Calculations on the gas-phase silylation Ni(CH2CHCH2)Cp + Si2Cl6 → Ni(SiCl3)Cp + SiCl3CH2CHCH2 with ωB97X-D3(BJ) yield a relative entropy ΔS of the singlet TS in step 2 of 2 at 298 K and 1 bar (separated reactants as zero) of -199.5 J/(mol K) and a ZPE contribution to ΔH‡ referenced to infinitely separated reactants (singlet channel, step 2 of 2) of 3.6 kJ/mol.
With collision-limit rate theory on PW6B95-D3(BJ)//ωB97X-D3(BJ), we obtain for the gas-phase reaction of WOF4 with CH3C(O)OH giving WO(CH3C(O)O)F3 and HF (remark: the same calculation in ωB97M-V missed its lab check on rates; no saddle was found, and the real rate may be far lower; a second search found a slower path, over a saddle) a log10 of an upper bound on the high-pressure-limit rate coefficient in cm³ molecule⁻¹ s⁻¹ at 100 °C of -11.1, a log10 of an upper bound on the high-pressure-limit rate coefficient in cm³ molecule⁻¹ s⁻¹ at 200 °C of -11.0, a log10 of an upper bound on the high-pressure-limit rate coefficient in cm³ molecule⁻¹ s⁻¹ at 300 °C of -10.9 and a log10 of an upper bound on the high-pressure-limit rate coefficient in cm³ molecule⁻¹ s⁻¹ at 400 °C of -10.8.
Calculations on CH3OH adsorbed on Ru(0001) precovered with 2.9 tmm per nm² (1.02 nm² cell, tmm: trimethylenemethane) with r2SCAN+rVV10//rev-vdW-DF2 (remark: the same calculation in rev-vdW-DF2 missed its lab check on clean surfaces; it binds differently on the clean surface) yield a shift in adsorption energy vs. the clean surface (positive if weaker) of 0.61 eV.
Calculations on the reaction CH3CH2I* → C2H5* + I* on Mo(110) precovered with 1.1 PhMe per nm² (1.75 nm² cell) with harmonic transition-state theory on r2SCAN+rVV10//rev-vdW-DF2 (remark: the same calculation in rev-vdW-DF2 missed its lab check on clean surfaces' barriers; any barrier to entering the layer is left out; further bonds break past the saddle) yield a log10 of the probability of reaction per impinging gas molecule at 300 °C, provided the layer does not block it of 0.0.